CH3CH on δ-Ni2Si(100), Ni-terminated, in the b < a < c axis setting by optB88-vdW//rev-vdW-DF2 (remark: the same calculation in rev-vdW-DF2 missed its lab check) => E_form using CH4 gas and H2 gas as references 1.49 eV
oxygen interstitial near the heterointerface of an amorphous HfO2 film on amorphous In3GaZn2O8, 5.8 Å into the amorphous In3GaZn2O8 from interface 2, bonded to 1 O at charge +2, bonded to 1 Ga + 2 In + 1 Zn at charge -2, Fermi level at the VBM of amorphous In3GaZn2O8, against O2 molecules by HISS (remark: one site in one model; includes a wider rearrangement of the stack; the defect moves or rebonds away from this site; not converged with the cell's size; not checked against measurements) => E_f (q = +2) -2.05 eV
N on O's site in amorphous In-Ga-Zn oxide (In:Ga:Zn = 2:2:1), at an O site originally bonded to Ga at 1.85 Å, Ga at 1.86 Å, In at 2.25 Å, Fermi level at the conduction band minimum, against ½N2 and ½O2 by HSE06 (relaxed in HSE06) (remark: a learned potential made the glass; not checked against measurements, and a related check on crystals missed; one site in one model) => E_f (q = +1) 5.82 eV, E_f (q = 0) 4.64 eV, E_f (q = -1) 4.03 eV
TiCl/C54-TiSi2(131) (Si/Ti-terminated, axis convention a < b < c) by r2SCAN+rVV10//rev-vdW-DF2 (remark: the same calculation in rev-vdW-DF2 missed its lab check) => E_form (ref. Ti(s), HCl(g), H2(g)) -2.55 eV
C2 adsorbed on the Si-terminated CoSi2(111) surface by r2SCAN+rVV10//rev-vdW-DF2 (remark: the same calculation in rev-vdW-DF2 missed its lab check) => E_form using CH4 gas and H2 gas as references 4.39 eV
interstitial F in amorphous In-Zn oxide (In:Zn = 1:3), at a site where it rests at charge -1 as a fluoride ion, with F bonded to Zn at 2.02 Å, In at 2.19 Å, Fermi level at the conduction band minimum, against ½F2 by r²SCAN (remark: a learned potential made the glass; not checked against measurements; one site in one model) => E_f (q = -1) -2.86 eV
interstitial Cl in non-crystalline In-Ga oxide of metal ratio In:Ga = 1:2, site that at charge -1 holds Cl as chloride bridging one Ga cation at 2.45 Å and two In cations at 2.50 and 2.67 Å, Fermi energy at the conduction band bottom, half of one Cl2 molecule as reference by HISS (remark: a learned potential made the glass; not checked against measurements; one site in one model; includes a lasting rearrangement of the glass) => E_f (q = -1) -0.96 eV
CH2C(CH2)CO adsorbed on the Ru(10-11) surface by optB88-vdW//rev-vdW-DF2 (remark: the same calculation in rev-vdW-DF2 missed its lab check) => ΔE_form with CH4, H2O and H2 gases as the energy reference 3.07 eV
CCHCHO adsorbed on the Co(0001) surface by RPBE//rev-vdW-DF2 (remark: the same calculation in rev-vdW-DF2 missed its lab check) => ΔE_form with CH4, H2O and H2 gases as the energy reference 4.93 eV
vacant O site near the interface of the HfO2/SiO2 stack on the (001) face of Si, 4.5 Å into the amorphous HfO2 from interface 2, the first interface of SiO2 with HfO2, at a site bonded to 3 Hf, Fermi level at the VBM of Si, against O2 molecules by r²SCAN (remark: one site in one model; not converged with the cell's size; a lower structure may be missing; not checked against measurements) => E_f (q = +2) 4.22 eV
cyclo-CCHCHCHCHCH adsorbed on Mo(321) by RPBE//rev-vdW-DF2 (remark: the same calculation in rev-vdW-DF2 missed its lab check) => E_form using CH4 gas and H2 gas as references 6.72 eV
chlorine substituting for oxygen in amorphous indium zinc oxide with In:Zn = 1:5, O site with original O–Zn bond lengths of 1.96, 1.99, 2.01 and 2.09 Å, EF at the CBM, referenced to ½Cl2 and ½O2 by HISS (remark: a learned potential made the glass; not checked against measurements; one site in one model; the ion has left its site, so it's more like an interstitial near a neutral vacancy; includes a lasting rearrangement of the glass) => E_f (q = -1) 3.50 eV
N_O in low-density a-InGaZnO4 (5.24 g/cm³), at an O site with original bond lengths of 1.82 and 1.89 Å (Ga–O) and 2.03 Å (Zn–O), EF at the CBM, relative to ½N2 and ½O2 by HISS (remark: a learned potential made the glass; not checked against measurements, and a related check on crystals missed; a single hole may be bound too weakly; one site in one model) => E_f (q = 0) 4.79 eV
CH2CNC adsorbed on the Rh(111) surface by rev-vdW-DF2 (remark: this method missed its lab check) => ΔE_form with CH4, NH3 and H2 gases as the energy reference 4.22 eV
nitrogen substituting for oxygen in amorphous gallium zinc oxide with Ga:Zn = 1:2, oxygen position formerly bound to gallium (1.85 Å) and zinc (1.97, 2.02, 2.12 Å), electron chemical potential at the CBM, atomic references ½N2 and ½O2 by r²SCAN (remark: a learned potential made the glass; not checked against measurements, and a related check on crystals missed; a single hole may be bound too weakly; one site in one model) => E_f (q = 0) 4.56 eV
CHNH2 on Si-terminated tetragonal MoSi2(112) by optB88-vdW//rev-vdW-DF2 (remark: the same calculation in rev-vdW-DF2 missed its lab check; the surface itself rearranges) => ΔE_form with CH4, NH3 and H2 gases as the energy reference 1.18 eV